Computed values

trigonal MoTiNb4 (P-3m1) by r²SCAN -> crystal density 8.244 g/cm³, mean nearest-neighbour distance 2.710 Å, lattice parameter a 4.695 Å, lattice constant c 5.438 Å, Ti-site bond length averaged over the 8 nearest neighbours 2.822 Å
orthorhombic Ta2CSi (Pmc21) by r²SCAN -> crystal density 11.91 g/cm³, mean nearest-neighbour distance 2.224 Å, lattice parameter a 3.155 Å, lattice parameter b 5.656 Å, lattice constant c 6.285 Å, avg. 1NN shell distance (Ta site) 2.709 Å
KLaF4 (P4/mmm) by r²SCAN -> crystal density 4.123 g/cm³, mean nearest-neighbour distance 2.477 Å, lattice parameter a 4.076 Å, lattice constant c 6.156 Å, K-site bond length averaged over the 8 nearest neighbours 2.683 Å
tetragonal Al4InP5 (I-4) by r²SCAN -> crystal density 2.932 g/cm³, mean nearest-neighbour distance 2.385 Å, lattice parameter a 8.774 Å, lattice constant c 5.556 Å, P-site bond length averaged over the 4 nearest neighbours 2.406 Å
orthorhombic yttrium orthoborate (Pnma) by r²SCAN -> crystal density 4.284 g/cm³, mean nearest-neighbour distance 1.604 Å, lattice parameter a 5.976 Å, lattice constant c 4.449 Å, B-site bond length averaged over the 6 nearest neighbours 2.060 Å
orthorhombic Zn2SeTe (Pmmn) by r²SCAN -> crystal density 6.619 g/cm³, mean nearest-neighbour distance 2.671 Å, lattice parameter a 3.853 Å, lattice parameter b 5.565 Å, lattice constant c 7.895 Å, Zn-site bond length averaged over the 6 nearest neighbours 2.769 Å
trigonal GaAl2AsBi2 (P3m1) by r²SCAN -> crystal density 5.897 g/cm³, mean nearest-neighbour distance 2.615 Å, lattice parameter a 4.325 Å, lattice constant c 21.44 Å, Bi-site bond length averaged over the 4 nearest neighbours 2.709 Å
Dy2Ni2Te (P-6m2) by GGA-PBEsol -> crystal density 8.719 g/cm³, mean nearest-neighbour distance 2.725 Å, lattice parameter a 4.030 Å, lattice constant c 7.720 Å, Dy-site bond length averaged over the 9 nearest neighbours 2.991 Å
zinc-blende indium monophosphide (F-43m), (110) in-plane biaxial strain of +2% by HSE -> crystal density 4.585 g/cm³, mean nearest-neighbour distance 2.569 Å, shortest P–neighbor distance in the first coordination shell 2.569 Å, longest P–X distance (X = first-shell neighbor) 2.590 Å, εzz (z normal to the (110) plane) -1.243 % [experiment: unstrained InP (F-43m): density = 4.79 g/cm³ (300 K)]
Al3Tl2P3S3 (Pm) by HSE -> crystal density 4.312 g/cm³, mean nearest-neighbour distance 2.332 Å, lattice parameter a 5.638 Å, lattice parameter b 3.931 Å, lattice constant c 11.80 Å, ∠(a, c) of the conventional cell 90.54 degrees
trigonal GePb5C2 (P3m1) by GGA-PBEsol -> crystal density 9.343 g/cm³, mean nearest-neighbour distance 2.372 Å, lattice parameter a 3.641 Å, lattice constant c 17.54 Å, avg. 1NN shell distance (Pb site) 2.820 Å
trigonal Sc2BAlN4 (P3m1) by HSE -> crystal density 3.388 g/cm³, mean nearest-neighbour distance 1.831 Å, lattice parameter a 3.205 Å, lattice constant c 10.12 Å, B-site bond length averaged over the 4 nearest neighbours 1.800 Å
Ta3TiC2 (P-3m1) by r²SCAN -> crystal density 12.50 g/cm³, mean nearest-neighbour distance 2.174 Å, lattice parameter a 6.189 Å, lattice constant c 4.923 Å, average distance d_avg from Ti to the 3 nearest atoms 2.175 Å, average distance d_avg from Ta to the 3 nearest atoms 2.177 Å
Ti2MoCu (P4/mmm) by r²SCAN -> crystal density 7.029 g/cm³, mean nearest-neighbour distance 2.688 Å, lattice parameter a 3.175 Å, lattice constant c 5.981 Å, Cu-site bond length averaged over the 14 nearest neighbours 2.886 Å
monoclinic Sn3TaS5Te3 (Pm) by r2SCAN+rVV10 -> crystal density 5.584 g/cm³, mean nearest-neighbour distance 2.592 Å, lattice parameter a 6.343 Å, lattice parameter b 3.750 Å, lattice constant c 13.51 Å, ∠(a, c) of the conventional cell 91.90 degrees
monoclinic NbTeS4 (C2/m) by r2SCAN+D3(BJ) -> crystal density 4.331 g/cm³, mean nearest-neighbour distance 2.510 Å, lattice parameter a 12.93 Å, lattice parameter b 3.543 Å, lattice constant c 6.631 Å, ∠(a, c) of the conventional cell 118.4 degrees